Simulation summary

[r²SCAN-D4//ωB97X-D3(BJ)] Sn(NH2)2⁻ + NH2 channel of dissociative attachment to Sn(NH2)3 in the gas phase (remark: not checked against measurements): reaction threshold energy from thermochemistry at 0 K = 1.09 eV
[B2GP-PLYP-D3(BJ)//ωB97X-D3(BJ)] gas-phase ion-pair formation e⁻ + Ti(OMe)2 → Ti(OMe)⁺ + OCH3⁻ + e⁻ (remark: not checked against measurements): reaction threshold energy from thermochemistry at 0 K = 9.60 eV
[CCSD(T)//ωB97X-D3(BJ)] gas-phase DEA reaction ReO3Br + e⁻ → ReO2Br⁻ + O (remark: not checked against measurements; a large triples correction): reaction threshold energy from thermochemistry at 0 K = 3.48 eV
[CCSD(T)//ωB97X-D3(BJ)] the gas-phase dissociative ionization e⁻ + AlH3(NEtMe2) → AlH3 + NEtMe2⁺ + 2 e⁻ (remark: not checked against measurements): reaction threshold energy from thermochemistry at 0 K = 9.07 eV
[r²SCAN-D4//ωB97X-D3(BJ)] the gas-phase dissociative ionization e⁻ + TaF4(OH) → TaF4 + OH⁺ + 2 e⁻ (remark: not checked against measurements): reaction threshold energy from thermochemistry at 0 K = 17.99 eV
[B2GP-PLYP-D3(BJ)//ωB97X-D3(BJ)] gas-phase DEA reaction WO2H + e⁻ → W(O)H⁻ + O (remark: not checked against measurements; spin-contaminated): reaction threshold energy from thermochemistry at 0 K = 6.19 eV
[r²SCAN-D4//ωB97X-D3(BJ)] gas-phase dissociative ionization e⁻ + In(allyl)Me2 → InMe2 + allyl⁺ + 2 e⁻ (remark: not checked against measurements): reaction threshold energy from thermochemistry at 0 K = 10.10 eV
[B2GP-PLYP-D3(BJ)//ωB97X-D3(BJ)] the gas-phase dissociative electron attachment e⁻ + HfF2(NH2) → HfF2 + NH2⁻ (remark: not checked against measurements; the spin-orbit correction may lower a closed shell slightly too much): reaction threshold energy from thermochemistry at 0 K = 3.77 eV
[r²SCAN-D4//ωB97X-D3(BJ)] e + CH3Br → H + CH2Br+ + 2e (dissociative ionization, gas phase): reaction threshold energy from thermochemistry at 0 K = 12.83 eV
[ωB97M-V//ωB97X-D3(BJ)] gas-phase ion-pair formation e⁻ + IrCp(CO)(SMe2) → IrCp(CO)⁻ + Me2S⁺ + e⁻ (remark: not checked against measurements): reaction threshold energy from thermochemistry at 0 K = 9.14 eV
[r²SCAN-D4//ωB97X-D3(BJ)] gas-phase reaction e + CuFCl → CuF + Cl⁺ + 2e (remark: not checked against measurements; the double hybrid and the other functionals disagree; an electronic state is unsure): reaction threshold energy from thermochemistry at 0 K = 16.41 eV
[PBE0-D3(BJ)//ωB97X-D3(BJ)] gas-phase dissociative ionization e⁻ + TaCl(OEt) → Ta(OEt)⁺ + Cl + 2 e⁻ (remark: not checked against measurements; a ground state's spin is unsure): reaction threshold energy from thermochemistry at 0 K = 11.66 eV
[PBE0-D3(BJ)//ωB97X-D3(BJ)] gas-phase dissociative ionization e⁻ + ZnEt(SiMe3) → Zn(SiMe3) + C2H5⁺ + 2 e⁻ (remark: not checked against measurements): reaction threshold energy from thermochemistry at 0 K = 10.71 eV
[PBE0-D3(BJ)//ωB97X-D3(BJ)] e + SiHFClBr → H + SiFClBr+ + 2e (dissociative ionization, gas phase) (remark: not checked against measurements): reaction threshold energy from thermochemistry at 0 K = 11.86 eV
[PBE0-D3(BJ)//ωB97X-D3(BJ)] gas-phase electron-impact dissociative ionization SiCl2(CO) + e⁻ → CO⁺ + SiCl2 + 2e⁻ (remark: not checked against measurements): reaction threshold energy from thermochemistry at 0 K = 14.09 eV
[r²SCAN-D4//ωB97X-D3(BJ)] the gas-phase dissociative electron attachment e⁻ + TiOI → TiO⁻ + I (remark: not checked against measurements): reaction threshold energy from thermochemistry at 0 K = 2.28 eV
[r²SCAN-D4//ωB97X-D3(BJ)] gas-phase dissociative ionization e⁻ + AlMe(SiMe3) → Al(SiMe3)⁺ + CH3 + 2 e⁻ (remark: not checked against measurements): reaction threshold energy from thermochemistry at 0 K = 8.69 eV
[r²SCAN-D4//ωB97X-D3(BJ)] the gas-phase dissociative ionization e⁻ + ZrF(OH) → Zr(OH) + F⁺ + 2 e⁻ (remark: not checked against measurements; a ground state's spin is unsure): reaction threshold energy from thermochemistry at 0 K = 24.39 eV
[B2GP-PLYP-D3(BJ)//ωB97X-D3(BJ)] loss of H⁻ from C2H2 on gas-phase electron attachment to leave neutral C2H, parent molecule: acetylene (remark: not checked against measurements): reaction threshold energy from thermochemistry at 0 K = 5.24 eV
[PBE0-D3(BJ)//ωB97X-D3(BJ)] gas-phase dissociative electron attachment e⁻ + NMe2Pr → CH2NMe2⁻ + C2H5, parent molecule: N,N-dimethylpropylamine (remark: not checked against measurements): reaction threshold energy from thermochemistry at 0 K = 3.65 eV
[B2GP-PLYP-D3(BJ)//ωB97X-D3(BJ)] the gas-phase dissociative ionization e⁻ + MeN=CH2 → CH3NCH + H⁺ + 2 e⁻, parent molecule: N-methylmethanimine (remark: this method's mean absolute error is over its lab check's limit): reaction threshold energy from thermochemistry at 0 K = 17.58 eV
[r²SCAN-D4//ωB97X-D3(BJ)] gas-phase dissociative ionization e⁻ + GeMe(vinyl) → GeMe⁺ + C2H3 + 2 e⁻ (remark: not checked against measurements): reaction threshold energy from thermochemistry at 0 K = 10.11 eV
[ωB97M-V//ωB97X-D3(BJ)] e + AsF5 → F + AsF4+ + 2e (dissociative ionization, gas phase) (remark: not checked against measurements): reaction threshold energy from thermochemistry at 0 K = 13.72 eV
[ωB97M-V//ωB97X-D3(BJ)] gas-phase dissociative ionization e⁻ + Te(NMe2)(OH) → Te(NMe2)⁺ + OH + 2 e⁻ (remark: not checked against measurements; spin-contaminated): reaction threshold energy from thermochemistry at 0 K = 10.23 eV
[CCSD(T)//ωB97X-D3(BJ)] the gas-phase ion-pair formation e⁻ + AsOF2 → AsOF⁺ + F⁻ + e⁻ (remark: not checked against measurements): reaction threshold energy from thermochemistry at 0 K = 10.48 eV
[ωB97M-V//ωB97X-D3(BJ)] e + AlCl2(NH2) → Cl + AlCl(NH2)+ + 2e (dissociative ionization, gas phase) (remark: not checked against measurements): reaction threshold energy from thermochemistry at 0 K = 12.34 eV
[PBE0-D3(BJ)//ωB97X-D3(BJ)] gas-phase dissociative electron attachment e⁻ + Ir(chd) → Ir⁻ + chd, chd: 1,3-cyclohexadiene (remark: not checked against measurements): reaction threshold energy from thermochemistry at 0 K = 0.95 eV
[r²SCAN-D4//ωB97X-D3(BJ)] the gas-phase ion-pair formation e⁻ + NiF3 → NiF2⁺ + F⁻ + e⁻ (remark: not checked against measurements): reaction threshold energy from thermochemistry at 0 K = 10.89 eV
[PBE0-D3(BJ)//ωB97X-D3(BJ)] the gas-phase dissociative electron attachment e⁻ + GaO → Ga⁻ + O (remark: not checked against measurements; an atom's spin-orbit lowering may be too small): reaction threshold energy from thermochemistry at 0 K = 3.70 eV
[ωB97M-V//ωB97X-D3(BJ)] gas-phase ion-pair formation e⁻ + TaCl5(NMe3) → TaCl5⁻ + NMe3⁺ + e⁻ (remark: not checked against measurements): reaction threshold energy from thermochemistry at 0 K = 6.10 eV
[PBE0-D3(BJ)//ωB97X-D3(BJ)] AsH⁻ + NH2 channel of dissociative attachment to AsH(NH2) in the gas phase (remark: not checked against measurements): reaction threshold energy from thermochemistry at 0 K = 1.71 eV
[ωB97M-V//ωB97X-D3(BJ)] gas-phase dissociative electron attachment e⁻ + SnEtCl → SnCl⁻ + C2H5 (remark: not checked against measurements): reaction threshold energy from thermochemistry at 0 K = 0.85 eV